{"compound": "zinc-blende indium phosphide", "system": "structure from r2SCAN with the rVV10 vdW correction", "method": "r²SCAN+rVV10 with independent particles and G0W0's gap, where absorption reaches 1 per μm", "calculated Eg (optical) [eV]": 1.49, "experiment": "band gap = 1.34 eV (zinc blende, 300 K)"}
{"compound": "SrHI3O9", "space_group": "P21/c, monoclinic", "system": "single point on the r2SCAN geometry", "method": "G0W0 and the Bethe-Salpeter equation, for the lowest exciton, which may be dark or indirect", "calculated Eg (optical) [eV]": 4.52}
{"compound": "CeMoO4Cl", "space_group": "Pc, monoclinic", "system": "r2SCAN+U relaxed structure", "method": "r²SCAN+U with independent particles and HSE06's gap, where absorption reaches 1 per μm", "calculated Eg (optical) [eV]": 2.83}